Simulation summary

compound	symmetry	case	theory	result
tetragonal HfTi<sub>5</sub>Ni<sub>4</sub>Zn<sub>2</sub>	I4/mmm	-	r2SCAN meta-GGA	volume 14.4 Å^3/atom
orthorhombic Ta<sub>3</sub>W<sub>2</sub>Mo<sub>3</sub>	Immm	-	r2SCAN meta-GGA	a-axis length 3.201 Å; lattice parameter b 4.521 Å; unit-cell parameter c 18.18 Å; mass density 15.13 g/cm^3; average nearest-neighbor distance 2.732 Å; minimum interatomic distance 2.693 Å
cubic MgCe	Pm-3m	(110) slab, 8.0 Å film	DFT (PBEsol)	electron work function 3.30 eV
NaSrBi	-	(10-10) surface slab, about 7 Å thick (on the ordered crystal's own axes), with Ca for the outermost Sr	HISS+SOC	EA 3.09 eV